Computed values

NH adlayer on the Si-terminated Mo₅Si₃(110) surface, periodic surface cell of 1.01 square nanometres by rev-vdW-DF2 (remark: the surface itself rearranges) → work function for an areal density of 11.9 adsorbates per nm² 2.33 eV, average Bader charge per adsorbate at a coverage of 11.9 nm⁻² -1.38 e, work function for an areal density of 13.9 adsorbates per nm² 2.53 eV, average Bader charge per adsorbate at a coverage of 13.9 nm⁻² -1.38 e, work function for an areal density of 16.9 adsorbates per nm² 2.77 eV, average Bader charge per adsorbate at a coverage of 16.9 nm⁻² -1.38 e
CO(ads) on Mo(110), periodic surface cell of 1.12 square nanometres by rev-vdW-DF2 → work function for an areal density of 0.9 adsorbates per nm² 4.94 eV, average Bader charge per adsorbate at a coverage of 0.9 nm⁻² -1.09 e, work function for an areal density of 3.6 adsorbates per nm² 5.30 eV, average Bader charge per adsorbate at a coverage of 3.6 nm⁻² -1.09 e, work function for an areal density of 5.3 adsorbates per nm² 5.74 eV, average Bader charge per adsorbate at a coverage of 5.3 nm⁻² -0.83 e
an adlayer of atomic C on Mo/N-terminated β-Mo2N(001), 1.08 nm² cell by rev-vdW-DF2 (remark: the surface itself rearranges; may be far too high, as forms that rebuild the surface were set aside) → work function for an areal density of 8.3 adsorbates per nm² 5.12 eV, average Bader charge per adsorbate at a coverage of 8.3 nm⁻² -0.93 e, work function for an areal density of 9.3 adsorbates per nm² 5.37 eV, average Bader charge per adsorbate at a coverage of 9.3 nm⁻² -0.83 e, work function for an areal density of 11.1 adsorbates per nm² 5.53 eV, average Bader charge per adsorbate at a coverage of 11.1 nm⁻² -0.66 e
Rh [Fm3̄m], unsupported (110) film with a thickness of 0.27 nm, made, 2-atomic-layer-thick film by DFT-r2SCAN (remark: this method missed its lab check on elements' work functions) → work function Φ 5.11 eV
atomic C overlayer on the Al-terminated (001) plane of theta-phase CuAl₂, periodic surface cell of 1.46 square nanometres by rev-vdW-DF2 (remark: the surface itself rearranges; at best metastable in rev-vdW-DF2) → work function for an areal density of 12.3 adsorbates per nm² 4.55 eV, average Bader charge per adsorbate at a coverage of 12.3 nm⁻² -2.47 e
pseudomorphic Ni on bare TiN(100), 2 monolayers by r2SCAN+rVV10 → Φ 4.45 eV, nearest-neighbor distance from the first layer to substrate N 1.89 Å, QTAIM (Bader) charge per atom of the first layer -0.07 e, surface-layer spin moment per atom, magnitude, from Hirshfeld analysis 0.98 μ_B, d-band centre of the outermost atomic layer, referenced to the Fermi energy -1.76 eV
initially unpassivated iridium (111) surface with fluorine adsorbed to an areal density of 23.6 atoms/nm², in-plane supercell area: 0.76 nm2 by r2SCAN+rVV10 (remark: a rebuilt layer, which a real surface needn't reach; this method missed its lab check on level shifts) → Φ 8.27 eV, modification-induced work function change, ΔΦ 2.62 eV
AlRu [Pm3̄m], unsupported Ø 0.95 nm nanowire with [100] axial orientation, made, 16 atoms per unit cell, composition Al₈Ru₈ by RPBE on rescaled r2SCAN geometries (remark: this method missed its lab check on elements' work functions) → work function Φ 4.19 eV
originally adsorbate-free NiSi(010) (space group setting Pnma, shortest cell edge b) after an uptake of 10.6 Cl atoms/nm², in-plane supercell area: 1.13 nm2 by RPBE//r2SCAN+rVV10 (remark: a rebuilt layer, which a real surface needn't reach; the starting surface has a lower form) → Φ 5.18 eV, modification-induced work function change, ΔΦ 0.63 eV
initially bare TiN(100), after adsorbing 8.4 F per nm², 0.71 nm² cell by r2SCAN+rVV10 → Φ 6.61 eV, modification-induced work function change, ΔΦ 3.81 eV
initially bare Cu(110), after adsorbing 22.3 F per nm², 0.72 nm² cell by RPBE//r2SCAN+rVV10 (remark: a rebuilt layer, which a real surface needn't reach; r2SCAN+rVV10 missed its lab check on level shifts) → Φ 6.18 eV, modification-induced work function change, ΔΦ 1.89 eV
Ta [Im-3m], free-standing 0.7 nm thick (110) film, 3 atomic layers by PBEsol on rescaled r2SCAN geometries (remark: this method missed its lab check on elements' work functions) → work function Φ 4.87 eV
Ru [P6₃/mmc], unsupported (0001) film with a thickness of 0.64 nm, made, 3 layers of atoms, upper face decorated with ordered fluorine adatoms at an areal density of 7.9 nm⁻² by PBEsol on rescaled r2SCAN geometries (remark: this method missed its lab check on elements' work functions) → mean work function φ (upper and lower surfaces) 5.84 eV
Pd(100) substrate with a pseudomorphic Ru coating, 2 monolayers by r2SCAN+rVV10 (remark: the slab's magnetism may be an artefact) → Φ 4.74 eV, nearest-neighbor distance from the first layer to substrate Pd 2.77 Å, QTAIM (Bader) charge per atom of the first layer 0.16 e, surface-layer spin moment per atom, magnitude, from Hirshfeld analysis 0.69 μ_B, d-band centre of the outermost atomic layer, referenced to the Fermi energy -1.54 eV
Ru(0001) substrate with a pseudomorphic Os coating, 1 ML by r2SCAN+rVV10 → Φ 5.49 eV, nearest-neighbor distance from the first layer to substrate Ru 2.59 Å, QTAIM (Bader) charge per atom of the first layer -0.09 e, surface-layer spin moment per atom, magnitude, from Hirshfeld analysis 0.00 μ_B, d-band centre of the outermost atomic layer, referenced to the Fermi energy -1.76 eV
CoSi [P2₁3], unsupported (100) film with a thickness of 1.1 nm, made, 20 atomic planes, top and bottom both Co/Si-terminated, each 0.87 Å from the next Co/Si layer inward as cut, ordered overlayer of 5.2 O adatoms per nm² on the upper surface by RPBE on rescaled r2SCAN geometries (remark: this method missed its lab check on elements' work functions) → mean work function φ (upper and lower surfaces) 4.76 eV
initially unpassivated aluminum (111) surface with iodine adsorbed to an areal density of 4.8 atoms/nm², in-plane supercell area: 0.83 nm2 by rev-vdW-DF2//r2SCAN+rVV10 (remark: r2SCAN+rVV10 missed its lab check on level shifts) → Φ 5.06 eV, modification-induced work function change, ΔΦ 0.82 eV
CoSi₂ [Fm3̄m], unsupported Ø 0.87 nm nanowire with [110] axial orientation, made, 18 atoms per unit cell, composition Co₆Si₁₂ by PBEsol on rescaled r2SCAN geometries (remark: this method missed its lab check on elements' work functions) → work function Φ 4.74 eV
TaAs [I4₁md], unsupported Ø 1.01 nm nanowire with [100] axial orientation, made, 16 atoms per unit cell, composition Ta₈As₈ by DFT-r2SCAN (remark: this method missed its lab check on elements' work functions; partly reconstructed from the ideal cut) → work function Φ 4.31 eV
an adlayer of Cp on Si-terminated tetragonal WSi2(112), 1.66 nm² cell by rev-vdW-DF2 (remark: the surface itself rearranges; at best metastable in rev-vdW-DF2; a forced packing, past saturation) → work function for an areal density of 5.4 adsorbates per nm² 4.18 eV, average Bader charge per adsorbate at a coverage of 5.4 nm⁻² -0.62 e
MoSi₂ [I4/mmm], unsupported (001) film with a thickness of 0.78 nm, made, 6 atomic layers, Si termination top and bottom, bulk-truncated d_12(Si–Mo) = 1.29 Å, ordered H adatoms (9.7 nm⁻²) on the top face only by DFT-r2SCAN (remark: this method missed its lab check on elements' work functions) → mean work function φ (upper and lower surfaces) 4.66 eV
Nb(110) substrate with a pseudomorphic Rh coating, 2 monolayers by r2SCAN+rVV10 → Φ 4.97 eV, nearest-neighbor distance from the first layer to substrate Nb 2.63 Å, QTAIM (Bader) charge per atom of the first layer -0.42 e, surface-layer spin moment per atom, magnitude, from Hirshfeld analysis 1.29 μ_B, d-band centre of the outermost atomic layer, referenced to the Fermi energy -1.61 eV
lone W atom on a substrate-free pristine 1T-TiS₂ single layer, as-landed position, N_sheet = 48 with PBC by r2SCAN+rVV10 → work function of the face carrying the atom 5.41 eV
adlayer of Cp on Si-terminated C54-TiSi2(111), periodic surface cell of 1.36 square nanometres by rev-vdW-DF2 (remark: the surface itself rearranges) → work function for an areal density of 0.7 adsorbates per nm² 4.27 eV, average Bader charge per adsorbate at a coverage of 0.7 nm⁻² -0.40 e, work function for an areal density of 5.1 adsorbates per nm² 4.14 eV, average Bader charge per adsorbate at a coverage of 5.1 nm⁻² -0.63 e
coherent epitaxial Au layer on a one-monolayer-thick WSe₂ sheet, 2 monolayers by r2SCAN+rVV10 → Φ 4.73 eV, nearest-neighbor distance from the first layer to substrate Se 2.54 Å, QTAIM (Bader) charge per atom of the first layer 0.02 e, surface-layer spin moment per atom, magnitude, from Hirshfeld analysis 0.00 μ_B, d-band centre of the outermost atomic layer, referenced to the Fermi energy -3.46 eV
CH₃ overlayer on δ-Ni₂Si(100) with Ni termination (Miller indices for b < a < c), periodic surface cell of 1.05 square nanometres by rev-vdW-DF2 → work function for an areal density of 9.6 adsorbates per nm² 4.46 eV, average Bader charge per adsorbate at a coverage of 9.6 nm⁻² -0.38 e
Mo3Si [Pm-3n], free-standing 0.43 nm thick (100) film, 3 atomic layers, both faces Mo/Si-terminated by PBEsol on rescaled r2SCAN geometries (remark: this method missed its lab check on elements' work functions) → work function Φ 4.75 eV
pseudomorphic Rh on the bare W-face of WC(0001), 1 ML by r2SCAN+rVV10 → Φ 3.71 eV, nearest-neighbor distance from the first layer to substrate W 2.60 Å, QTAIM (Bader) charge per atom of the first layer -0.47 e, surface-layer spin moment per atom, magnitude, from Hirshfeld analysis 0.00 μ_B, d-band centre of the outermost atomic layer, referenced to the Fermi energy -1.96 eV
one Ru atom on free-standing pristine graphene, at 4% biaxial tension, where it lands, in a periodic sheet of 72 atoms by r2SCAN+rVV10 → work function of the face carrying the atom 4.15 eV
adlayer of Cp on W(110), periodic surface cell of 1.14 square nanometres by rev-vdW-DF2 (remark: a forced packing, past saturation) → work function for an areal density of 4.4 adsorbates per nm² 3.71 eV, average Bader charge per adsorbate at a coverage of 4.4 nm⁻² -0.91 e
Os(0001) substrate with a pseudomorphic Nb coating, 1 ML by r2SCAN+rVV10 → Φ 5.19 eV, nearest-neighbor distance from the first layer to substrate Os 2.84 Å, QTAIM (Bader) charge per atom of the first layer 0.34 e, surface-layer spin moment per atom, magnitude, from Hirshfeld analysis 0.17 μ_B, d-band centre of the outermost atomic layer, referenced to the Fermi energy 0.81 eV
adlayer of atomic Si on Ru/Si-terminated CsCl-type RuSi(110), periodic surface cell of 0.97 square nanometres by rev-vdW-DF2 (remark: lies above a mixture of thinner and denser layers in rev-vdW-DF2) → work function for an areal density of 4.1 adsorbates per nm² 4.96 eV, average Bader charge per adsorbate at a coverage of 4.1 nm⁻² 0.21 e, work function for an areal density of 6.2 adsorbates per nm² 4.94 eV, average Bader charge per adsorbate at a coverage of 6.2 nm⁻² 0.15 e, work function for an areal density of 8.2 adsorbates per nm² 4.81 eV, average Bader charge per adsorbate at a coverage of 8.2 nm⁻² 0.12 e